Calculated properties

compound & case & theory & result \\
\hline
CO$_2$(ads) on clean Ni(111) & molecular adsorption, coverage 1.20 nm⁻² & r²SCAN+rVV10 & shortest adsorbate–surface C–Ni distance 1.86 Å; shortest adsorbate–surface O–Ni distance 2.10 Å; largest Δd(C-O) on adsorption 0.141 Å \\
SiClOC(CH3)(CHC(CH3)(O)) adsorbed on Ni/Si-terminated NiSi(010) (axes b < a < c) & - & rev-vdW-DF2 & shortest C-Ni distance (adsorbate C, surface Ni) 2.14 Å; shortest C-Si distance (adsorbate C, surface Si) 1.98 Å; shortest O-Si distance (adsorbate O, surface Si) 1.71 Å; shortest Si-Ni distance (adsorbate Si, surface Ni) 2.25 Å; shortest bond from adsorbate Si to surface Si 2.39 Å; longest C-C bond length in the adsorbate 1.52 Å \\
CH3NCH2 adsorbed on Al/Ni-terminated NiAl(110) & - & rev-vdW-DF2 & shortest C-Ni distance (adsorbate C, surface Ni) 1.98 Å; shortest N-Al distance (adsorbate N, surface Al) 2.01 Å; C–H bond length in the adsorbate 1.10 Å; C–N bond length in the adsorbate 1.48 Å \\